We ran DFT-PBE on Cd_Ga in In2GaAlN4 (I-4) (1 out of 4) and found that its substitution energy E_sub is 3.45 eV.
When Cl_Te in 2H-molybdenum ditelluride (1 out of 16) is calculated with WC (remark: doubtful: it includes the strain energy of another functional's geometry), the substitution energy E_sub is 0.01 eV.
When Sn_In in InGa2AsSb2 (I-4m2) (1 out of 5) is calculated with DFT-PBE (remark: doubtful: it includes the strain energy of another functional's geometry), the substitution energy E_sub is 0.16 eV.
We ran r2SCAN+rVV10 on Sb substituting for Se in Sn3SeTe2 (P-3m1) (under -0.75% of biaxial strain in the (0001) plane ({111} on the underlying cubic axes), 1 in 4) (remark: doubtful: it includes the strain energy of another functional's geometry) and found that its substitution energy E_sub is 0.92 eV.
When As_Si (site 1 of 8) in GeSi2 (P3m1) (1 out of 32) is calculated with PET-MAD-S 1.6 (machine-learned potential), the substitution energy E_sub is 0.30 eV.
We ran DFT-PBE on Cl substituting for O (site 2 of 6) in MgZn5O6 (P3m1) (1 in 18) (remark: doubtful: it includes the strain energy of another functional's geometry) and found that its substitution energy E_sub is 2.00 eV.
We ran RPBE on In substituting for Cd in zinc-blende CdSe (F-43m) (1 in 16) (remark: doubtful: it includes the strain energy of another functional's geometry) and found that its substitution energy E_sub is 0.64 eV.
We ran DFT-PBE on Cu_Ag (next to 12 Ag) in LiAg7 (Fm-3m) (1 out of 28) (remark: doubtful: it includes the strain energy of another functional's geometry) and found that its substitution energy E_sub is 0.25 eV.
We ran DFT-PBEsol on P_O in cubic strontium titanium oxide (1 out of 24) and found that its substitution energy E_sub is 8.47 eV.
We ran DFT (r2SCAN) on Mn_Cr in Cr3Ga (Pm-3n) (1 out of 24) (remark: doubtful) and found that its substitution energy E_sub is 0.16 eV.
We ran rVV10 on Si_Ga (site 4 of 4) in Ga4Te3S (P1) (1 out of 16) (remark: doubtful) and found that its substitution energy E_sub is 1.26 eV.
We ran DFT (r2SCAN) on W_Zr in ZrMo2 Laves phase (1 out of 8) (remark: doubtful: it includes the strain energy of another functional's geometry) and found that its substitution energy E_sub is 1.80 eV.